| Crystal | Symmetry | Case | Method | Remark | Result |
|---|---|---|---|---|---|
| triclinic C48H20Cl4 | #2 | - | DD-RSH-CAM | - | computed band gap 3.41 eV |
| tetragonal YSc2GaC | #123 | - | HSE06 hybrid DFT | - | elastic constant C33 231.2 GPa; elastic constant C44 74.98 GPa; Poisson's ratio (Hill average) 0.163; longitudinal speed of sound in a polycrystal 6.963 km/s; transverse speed of sound in a polycrystal 4.418 km/s; elastic Debye temperature 537.6 K |
| tetragonal P3Cl14Br | #87 | under uniaxial strain of -3% in the [110] direction, other dimensions fixed | AM05 | - | computed band gap 2.03 eV |
| face-centered cubic argon | - | under an applied pressure of 3 GPa | vdW-DF3-opt2 | doubtful | hole mass (harmonic mean over directions) 1.592 m_e |